Computed values

w-AlN, Pd at the Al position (PdAl), spin-polarized, total moment 3 μB at charge state 0 and 2 μB at charge state -1 by HISS (remark: such values missed their lab check) -> emission width at 0 K (electron capture at charge 0) 0.54 eV, emission width at 0 K (hole capture at charge -1) 0.51 eV
baddeleyite-type HfO<sub>2</sub>, Si at the Hf position next to Nb at the Hf position (SiHf–NbHf), spin-polarized, total moment 0 μB at charge state +1 and 1 μB at charge state 0 by DD-r²SCAN (remark: such values missed their lab check) -> emission width at 0 K (electron capture at charge +1) 0.57 eV